Calculations on GaZn2Y3 (space group P-3m1) ((0001) plane strained biaxially by +0.8%) with SevenNet-0 (machine-learned potential) yield a V/N of 23.1 A^3/atom.
Calculations on Fe2ThSi2 (space group I4/mmm) (-2.4% [100] uniaxial strain) with PBEsol yield a V/N of 15.1 A^3/atom.